Simulation summary

At the GGA-PBEsol level, vacancy-assisted diffusion of substitutional tin on tungsten sites in W (path: the lowest for long-range travel) (remark: this method missed its lab check) shows a pressure derivative of the migration barrier, dE_m/dP of 0.7 Å³, a rate of change of the diffusion barrier with equibiaxial tensile strain in the (110) plane, lowest value over orientations of -84 meV/%, a strain derivative of the migration barrier for biaxial strain in the (110) plane (tensile positive), maximum over orientations of 75 meV/%, a lower limit over orientations of the slope of hopping barrier versus tensile strain, uniaxial loading along [100] of -15 meV/% and a maximum strain derivative of the migration barrier over orientations, uniaxial stress along [100] (tensile strain positive) of 11 meV/%.

At the r2SCAN-D4//ωB97X-D3(BJ) level, the gas-phase dissociative electron attachment e⁻ + GaHMe2 → GaMe2⁻ + H (remark: not checked against measurements) shows a thermochemical threshold at 0 K of 2.43 eV.

According to rev-vdW-DF2, the reaction PhEt* + O* → cyclo[C(CHCH3)CHCHCHCHCH]* + OH* on Ru(10-11) (PhEt: ethylbenzene) (remark: this method missed its lab check) has an energy barrier measured from the isolated adsorbed reactants of 1.30 eV.

At the LAK on r2SCAN geometries level, an O atom (bonded to 2 In and 1 Ga; 3.51 Å from the defect) at interstitial H (charge -1; as a hydroxyl; nearest metals Zn at 2.4 Å, Ga at 2.5 Å, Zn at 2.6 Å, In at 2.8 Å and In at 3.0 Å) in amorphous phase of In-Ga-Zn-O with 5:1:6 cation stoichiometry (remark: such values missed their lab check; a learned potential made the glass; it may ionize in a larger cell; metals trap two of the electrons, and in HSE06 such forms are almost never as stable as charge +1) shows an oxygen-17 quadrupolar coupling C_Q of 4.29 MHz.